When Pt3PrP (P4/nmm) is calculated with r2SCAN, the heat of formation is -1.09 eV/atom. When PtTi6Sb (Pm-3) is calculated with PBEsol, the heat of formation is -0.56 eV/atom. When Zr7N8 (P-1) is calculated with r²SCAN+rVV10, the heat of formation is -1.96 eV/atom. When Y4CS3 (Cmmm) is calculated with r²SCAN+rVV10, the heat of formation is -1.98 eV/atom. We ran r²SCAN+rVV10 on Sb2AsSe (Cm) and found that its heat of formation is -0.01 eV/atom. When GaCuTeSe (I212121) is calculated with r²SCAN+rVV10, the heat of formation is -0.42 eV/atom. We ran r²SCAN+rVV10 on GaNi2Ba2 (R-3m) and found that its heat of formation is -0.24 eV/atom. We ran r2SCAN on FeCaO2 (P-421m) and found that its heat of formation is -2.28 eV/atom. In experiments on Mg3P2 (Ia-3), the formation enthalpy is -464.6 kJ/mol (298 K, relative to white phosphorus). When magnesium phosphide (P-3m1) is calculated with HSE06, the heat of formation is -0.75 eV/atom. We ran r2SCAN on ZrCu6O8 (Fm-3m) and found that its heat of formation is -1.30 eV/atom. When AuRh3La6 (Amm2) is calculated with r2SCAN, the heat of formation is -0.65 eV/atom. We ran r2SCAN on AlGaO3 (Pna21) and found that its heat of formation is -2.67 eV/atom. When Mg(OH)2 (P-3m1) is measured, the formation enthalpy is -1.92 eV/atom (trigonal). When brucite (magnesium hydroxide) is calculated with HSE06+D3, the heat of formation is -1.85 eV/atom. When InGaAlSb3 (Imm2) is calculated with r²SCAN+rVV10, the heat of formation is -0.20 eV/atom. When SrMg2P2O8 (P-3) (no spin) is calculated with PBE0, the heat of formation is -2.85 eV/atom. We ran r²SCAN+U on Ba7La16Cu4Pt4SnO40 (P1) and found that its heat of formation is -2.91 eV/atom. When Ca2MgSi2O7 (P-421m) is measured, the formation enthalpy is -926.2 kcal/mol (akermanite, 298 K). When åkermanite (dicalcium magnesium disilicate) is calculated with r2SCAN, the heat of formation is -3.23 eV/atom. When Al3Ga4Ni3 (Im-3m) is calculated with r2SCAN, the heat of formation is -0.37 eV/atom. We ran r²SCAN+rVV10 on Ag5CdCl8 (I-4) and found that its heat of formation is -0.80 eV/atom. When Pt2ScSi (Cmcm) is calculated with r²SCAN+rVV10, the heat of formation is -1.21 eV/atom. We ran r²SCANh on Ga8Ag8TeSe7S8 (P1) and found that its heat of formation is -0.61 eV/atom. Experiment gives Al(OH)3 (amorphous) a formation enthalpy of -304.2 kcal/mol (298 K). When aluminum hydroxide (P212121) is calculated with HSE06, the heat of formation is -1.81 eV/atom. We ran LDA on Al8PdSc2 (P4/mmm) and found that its heat of formation is -0.54 eV/atom. We ran HSE06+D3 on TaCsSBr4 (C2) and found that its heat of formation is -1.30 eV/atom. When cadmium phosphorus triselenide (R-3) is calculated with HSE06+D3, the heat of formation is -0.40 eV/atom. When CaYO4B (Pnma) is calculated with r²SCAN+rVV10, the heat of formation is -3.43 eV/atom. When Bi16CrMg7Ca16 (P1) is calculated with r²SCAN+rVV10, the heat of formation is -0.86 eV/atom. When SnGe2O6 (Pbcn) is calculated with r²SCAN+rVV10, the heat of formation is -1.89 eV/atom. We ran r2SCAN on fergusonite-type neodymium tantalate and found that its heat of formation is -3.50 eV/atom. When PaInO4 (I41/amd) is calculated with r2SCAN, the heat of formation is -2.96 eV/atom. We ran r2SCAN on Ga2MoTi3 (Cmmm) and found that its heat of formation is -0.49 eV/atom. We ran r2SCAN on Ti23Zn12SiO60 (Cm) (no spin) and found that its heat of formation is -2.78 eV/atom.